Simulation summary

Compound  Case  Theory  Result
an intermediate of the gas-phase ligand exchange NbI5 + Al(CH3)2Cl → NbClI4 + Al(CH3)2I  singlet, with both the old and the new bonds  ωB97X-D3(BJ)  Al–I separation for the bond created by the reaction 2.64 Å; MBO of the Al–I bond that forms in the reaction 0.55
gas-phase ligand-exchange reaction RuCl4 + AlI3 → RuCl3I + AlClI2  -  ωB97X-D3(BJ)  reacting Al-I bond distance in reactant 2 2.43 Å; Mayer bond order in reactant 2 of the Al–I bond involved in the reaction 1.29; Hirshfeld (stockholder) charge of aluminum in the second reactant 0.35 e